Calculated properties

With r²SCAN, we obtain for BeMg15Nb32O96 in C2 a crystal density of 4.97 g cm⁻³, an energy above the convex hull of competing phases of 9 meV/atom and an E_coh per atom of 6.51 eV per atom.
With a fit to the RPA's screening (on r2SCAN's bands), we obtain for F5HfTl in P2_1/c a range-separation parameter of the model dielectric function of 1.35 Å⁻¹.
Calculations on the (110) surface of HfTiRh2 in P4/mmm with r²SCAN yield a work function Φ of 4.17 eV.
With r²SCAN, we obtain for the (11-20) surface of Nb4Ru in R-3m a work function Φ of 4.43 eV.
With a hydrogen-like model (on r2SCAN+rVV10's band mass), we obtain for Sc on Cd's site in Cd4TeSe2S in I-42m (remark: a hydrogen-like estimate) a donor level below the CBM (HSE06) of 0.02 eV and an ionisation energy of the defect's deepest level with respect to the nearer band edge (HSE06) of 0.02 eV.
Calculations on Cu2O2Sr in I4_1/amd with r2SCAN+U yield a volume per atom of 14.5 Å³/atom.
Calculations on the (010) surface plane of B3Hf2 in Cmcm with r²SCAN yield an E_surf of 2.24 J/m2.
With r2SCAN+U, we obtain for B5CoLaO10 in P2_1/c a calculated band gap E_g of 3.94 eV.
Calculations on strontium at the tin position (SrSn) in O4SnZr in Cmmm with the study of a defect (r2SCAN, against HSE06's band edges, with one trapped carrier's self-interaction removed) yield a ΔE_f of the defect at midgap under optimal growth conditions for its formation of 2.87 eV.
With r²SCAN, we obtain for Sr2Mg3Al in P63/mmc a volume per atom of 29.0 Å³/atom.
Calculations on ScHf3Si4 in Pm with r2SCAN+rVV10 yield a formation enthalpy of -0.87 eV per atom.
Calculations on chalcopyrite magnesium silicon phosphide with an optimally tuned hybrid (PBE-based) yield a min. direct gap minus E_g (optimally tuned hybrid DFT) of 0.00 eV, a short-range HFX fraction α_SR (tuned) of 25.3 % and a spread of the Wannier function used for tuning of 2.92 Å².
Calculations on the (021) surface plane of Ni3TmZn9 in C2/m (spin-unpolarized) with r²SCAN yield an E_surf of 1.36 J/m2.
Calculations on the (001) surface plane of Ni4Si4Ti3 in Immm with learned potential, on a structure that it relaxed and DFT didn't yield a CO adsorption energy from a machine learning potential (structure relaxed with that potential, not DFT) of -2.11 eV.
Calculations on germanium at the phosphorus position (GeP) in strontium phosphide (Sr3P2) in I-42d with r2SCAN+rVV10, against HSE06's band edges yield a deepest defect energy level (above the VBM or below the CBM, whichever is closer) of 0.19 eV and a Ge donor level below the conduction band minimum of 0.19 eV.
With r2SCAN (on a learned potential's structures, which DFT didn't relax again where its forces were small, with any size correction from that potential's own relaxations), we obtain for gadolinium manganite (GdMnO3) in Pnma (remark: here with no correction for the supercell's size) an O vacancy migration barrier along the lowest-energy path of 0.85 eV.